Simulation summary

gas-phase dissociative electron attachment e⁻ + SiH2(NCMe) → SiH2⁻ + MeCN, NCMe: acetonitrile by PBE0-D3(BJ)//ωB97X-D3(BJ) (remark: not checked against measurements) => reaction threshold energy from thermochemistry at 0 K -0.16 eV
dissociative electron ionisation of an isolated TiOBr2 molecule into TiOBr⁺, atomic bromine and 2 outgoing electrons by B2GP-PLYP-D3(BJ)//ωB97X-D3(BJ) (remark: not checked against measurements) => reaction threshold energy from thermochemistry at 0 K 11.81 eV
gas-phase dissociative ionization e⁻ + Ru(MeCp)(NH2) → Ru(MeCp)⁺ + NH2 + 2 e⁻ by PBE0-D3(BJ)//ωB97X-D3(BJ) (remark: not checked against measurements) => reaction threshold energy from thermochemistry at 0 K 9.46 eV
gas-phase dissociative ionization e⁻ + InHMeCl → InMeCl⁺ + H + 2 e⁻ by ωB97M-V//ωB97X-D3(BJ) (remark: not checked against measurements) => reaction threshold energy from thermochemistry at 0 K 9.85 eV
the gas-phase dissociative ionization e⁻ + Ti(NMe2)2(OH) → Ti(NMe2)(OH)⁺ + NMe2 + 2 e⁻ by r2SCAN-D4//ωB97X-D3(BJ) (remark: not checked against measurements) => reaction threshold energy from thermochemistry at 0 K 9.60 eV
the gas-phase dissociative electron attachment e⁻ + BMe2(NSi2H6) → BMe2 + NSi2H6⁻ by r2SCAN-D4//ωB97X-D3(BJ) (remark: not checked against measurements) => reaction threshold energy from thermochemistry at 0 K 2.52 eV
gas-phase dissociative electron attachment e⁻ + SiMe2(OMe)2 → SiMe2(OMe)⁻ + OCH3 by r2SCAN-D4//ωB97X-D3(BJ) (remark: not checked against measurements) => reaction threshold energy from thermochemistry at 0 K 4.06 eV
gas-phase dissociative ionization e⁻ + LaCl2(NEtMe) → LaCl(NEtMe)⁺ + Cl + 2 e⁻ by r2SCAN-D4//ωB97X-D3(BJ) (remark: not checked against measurements) => reaction threshold energy from thermochemistry at 0 K 10.44 eV
the gas-phase dissociative ionization e⁻ + C2H3Cl → CH2CCl⁺ + H + 2 e⁻, parent molecule: chloroethylene by ωB97M-V//ωB97X-D3(BJ) => reaction threshold energy from thermochemistry at 0 K 12.64 eV
gas-phase ion-pair dissociation e⁻ + ScO(OH) → Sc(OH)⁺ + O⁻ + e⁻ by PBE0-D3(BJ)//ωB97X-D3(BJ) (remark: not checked against measurements) => reaction threshold energy from thermochemistry at 0 K 11.34 eV
gas-phase dissociative ionization e⁻ + TiCl4(PMe3) → TiCl4 + PMe3⁺ + 2 e⁻ by B2GP-PLYP-D3(BJ)//ωB97X-D3(BJ) (remark: not checked against measurements) => reaction threshold energy from thermochemistry at 0 K 8.64 eV
electron-impact ion-pair formation of Se⁺ and H⁻ from gas-phase SeH by r2SCAN-D4//ωB97X-D3(BJ) (remark: not checked against measurements) => reaction threshold energy from thermochemistry at 0 K 12.36 eV
the gas-phase dissociative ionization e⁻ + W(O)Me → WO⁺ + CH3 + 2 e⁻ by CCSD(T)//ωB97X-D3(BJ) (remark: not checked against measurements) => reaction threshold energy from thermochemistry at 0 K 10.49 eV
ionizing electron–molecule collision e + Nb(SH) → SH + Nb⁺ + 2e in the gas phase by r2SCAN-D4//ωB97X-D3(BJ) (remark: not checked against measurements; an atom's spin-orbit lowering may be too small) => reaction threshold energy from thermochemistry at 0 K 10.62 eV
SiH3⁻ formation from V(SiH3)Cl3 by gas-phase DEA with loss of neutral VCl3 by PBE0-D3(BJ)//ωB97X-D3(BJ) (remark: not checked against measurements) => reaction threshold energy from thermochemistry at 0 K 0.03 eV
dissociative attachment process e + PtF4 → F + PtF3⁻ in the gas phase by CCSD(T)//ωB97X-D3(BJ) (remark: not checked against measurements) => reaction threshold energy from thermochemistry at 0 K -0.99 eV